Calculated properties

At the DFT-r2SCAN level, Ge-site-doped SiGe (F-43m) with 2.2×10²⁰ Al atoms per cm³ (0.926% of that sublattice) (chemically ordered alloy, periodic neutral impurities, r2SCAN lattice of the undoped host, spin-orbit coupling neglected) (remark: not checked against measurements) shows a band velocity at EF normalised to the undoped value after correction for band folding by the dopant array of 0.99, a spectral weight retained by the unfolded band at EF of 95 %, an Al character of the band at the Fermi surface of 1.0 % and a projection of the pristine host band onto the atom the dopant replaces, at the Fermi surface of 0.6 %.
According to HSE06 on r²SCAN geometries (VASP), interstitial He at the I3 (T2) stacking fault on (0001) in Ge [P6_3/mmc] (charge state 0) (remark: not checked against measurements) has a segregation energy E_seg for the most favourable site at or adjacent to the fault (negative for binding) of -0.005 eV.
At the PBEsol + SOC + Landauer transport level, the TaN(111)/Ir(111) contact (N-terminated rock-salt TaN, fcc Ir) (layers listed bottom to top, 3:4 commensurate supercell, up to 0.5% strain, close-packed directions misaligned by 30° between successive crystals) (remark: the same calculation in r2SCAN missed its lab check on sharp joins of pure metals; an idealized interface) shows a RA of 1.75 fΩ m², a mean electron reflection coefficient for incidence from the bottom TaN layer of 72.9 %, an average electron reflection coefficient, incident from the top Ir of 76.7 % and a Landauer G/A of 0.4275 ×10¹⁵ S/m².
According to rev-vdW-DF2//r²SCAN+rVV10, the reaction Si-H* + PCl3 → Si-PCl2* + HCl on Si(110), with one H on each top Si atom (1.25 nm² cell) (remark: r2SCAN+rVV10 missed its lab check on barriers) has an activation energy from the adsorbed state of 1.82 eV and a saddle-point energy relative to the isolated reactants of 1.52 eV.
According to HSE06 on r²SCAN geometries, an In atom (bonded to 4 O; to 5 O without the defect; 3.34 Å from the defect) at interstitial H (charge -1; as a hydroxyl; nearest metals Zn at 2.5 Å, In at 2.7 Å, Zn at 2.7 Å, Ga at 3.0 Å and Zn at 3.2 Å) in low-density amorphous InGaZnO4 (5.24 g/cm³) (remark: such values missed their lab check, which had only other elements; a learned potential made the glass; metals trap two of the electrons, and in HSE06 such forms are almost never as stable as charge +1; includes a lasting rearrangement of the glass) has a C_Q(¹¹⁵In) of 278 MHz.
According to DFT-r2SCAN, substitutional N on the O site in monoclinic Ga2O3 (charge +2, at a 3-fold site of O, C1 symmetry, local vibrational mode: the only one, mainly a stretch of O-N) has a mode kinetic energy fraction on the defect N of 0.56 and a fraction of the mode's kinetic energy on one O atom 1.37 Å from the defect N atom of 0.43.
According to DFT-r2SCAN, substitutional Ba on the Si site in 4H-SiC [P6_3mc] (2a site, CN = 4 (C), d_avg = 1.88 Å) (remark: this charge state isn't settled) has a r_min(Ba–C), charge state q = +2 of 2.40 Å and a distance of the Ba atom from the lattice site, charge +2 of 0.02 Å.
At the ωB97M-V//ωB97X-D3(BJ) level, S⁻ formation from gaseous MnS2 by electron-induced ion-pair dissociation, leaving MnS⁺ (remark: not checked against measurements; spin-contaminated) shows a thermochemical onset at 0 K of 8.82 eV.